{"compound": "As2CaK2Mg", "space_group": "P-4m2, No. 115", "method": "PBEsol", "C33 [GPa]": 43.18, "C44 [GPa]": 10.54, "Hill-averaged Poisson ratio": 0.258, "longitudinal acoustic velocity (polycrystalline average) [km/s]": 4.128, "speed of sound (shear waves, polycrystal) [km/s]": 2.358, "θ_D from the mean sound velocity [K]": 253.2}
{"compound": "K2P2PbSn", "space_group": "P3m1, No. 156", "method": "PBEsol", "remark": "doubtful", "static dielectric constant ε_0": 12.8}